First-principles data

- a-InGaZnO4 (low density, 4.75 g/cc), O atom (bonded to 2 In and 2 Zn; 2.64 Å from the defect) at an O vacancy holding one H (charge +1; as H on metal; the missing O was bonded to 3 In; nearest metals In at 1.9 Å, In at 2.1 Å, In at 2.1 Å, Zn at 3.2 Å and Zn at 3.4 Å): LAK on r²SCAN geometries (remark: such values missed their lab check; a learned potential made the glass) ¹⁷O quadrupole coupling constant (C_Q) -1.09 MHz